First-principles data

Crystal; System; Method; Remark; Segregation energy from an interstitial site in bulk Cu (negative if bound) (most stable site) [eV]
H-doped Σ11 (113)[1-10] symmetric tilt grain boundary in fcc Cu; one impurity atom per 0.85 nm²; PBEsol; the same calculation in r2SCAN missed its lab check; -0.10